Calculated properties

r2SCAN on HSE06 geometries gives a pair made of substitutional Be on the Ga site and substitutional Ca on the Ga site in GaN (charge -1, spin 1/2, about C1 symmetry, nucleus: Ca with 4 N at 2.20 to 2.25 Å, part of the defect, 2.25 Å from the atom with the most spin) (remark: the isotropic part lacks core polarization) an a_iso for calcium-43 of -18.5 MHz and an anisotropic ⁴³Ca hyperfine constant b (A∥ = a + 2b) of -6.80 MHz. HSE06 gives Ca on Al's site next to Mg on Al's site in wurtzite AlN (P63mc) (charge +1, spin 3/2, about Cs symmetry, nucleus: Ca with 5 N at 2.20 to 2.75 Å, part of the defect, 2.2 Å from the atom with the most spin) (remark: a state with opposed spins is lower; the ground state is unsure; the isotropic part lacks core polarization) an a_iso for calcium-43 of -27.9 MHz and an anisotropic ⁴³Ca hyperfine constant b (A∥ = a + 2b) of 2.54 MHz. HSE06 predicts that a pair made of substitutional Ca on the Al site and substitutional Hf on the Al site in alpha-Al2O3 (charge +2, spin 1, about C1 symmetry, nucleus: Ca with 6 O at 2.06 to 2.38 Å, part of the defect, 4.13 Å from the atom with the most spin) (remark: the isotropic part lacks core polarization) has an a_iso for calcium-43 of -12.7 MHz and an anisotropic ⁴³Ca hyperfine constant b (A∥ = a + 2b) of -1.74 MHz.